{"compound": "ScRh3Si2", "space_group": "Imma", "method": "r2SCAN meta-GGA", "average atomic basin volume of scandium from Bader analysis [Å^3]": 11.9, "average atomic basin volume of rhodium from Bader analysis [Å^3]": 18.8, "average atomic basin volume of silicon from Bader analysis [Å^3]": 11.4}